{"formula": "HfZr3Zn4", "sg": "P4/mmm", "xc": "r²SCAN", "bulk modulus [GPa]": 118}
{"formula": "NaNbO2F2", "sg": "P2_1/c", "xc": "r²SCAN", "bulk modulus [GPa]": 49}
{"formula": "La4Rh2Ag", "sg": "Cc", "xc": "r²SCAN", "DOS at EF [per eV per atom]": 0.83}
{"formula": "Rb3Bi2Cl6F3", "sg": "P-3m1", "xc": "r2SCAN+rVV10", "minimum bismuth–fluorine bond distance d_min [Å]": 2.37, "minimum bismuth–chlorine bond distance d_min [Å]": 2.60, "minimum rubidium–chlorine bond distance d_min [Å]": 3.40}
{"formula": "ordered La3SiTe1.5S0.5", "sg": "C2/m", "xc": "r2SCAN+rVV10", "bulk modulus [GPa]": 62}
{"formula": "GaSnGe2", "sg": "I-42d", "xc": "HSE06", "calculated band-gap energy [eV]": 0.00}
{"formula": "SrZn4Ga3", "sg": "P4/mmm", "xc": "r²SCAN", "reflectivity for light of wavelength 450 nm [%]": 53, "reflectivity for light of wavelength 550 nm [%]": 52, "reflectivity for light of wavelength 633 nm [%]": 54, "reflectivity for light of wavelength 650 nm [%]": 55}
{"formula": "LaBiO4", "sg": "I41/a", "xc": "r²SCAN", "CBM effective mass [m0]": 0.52}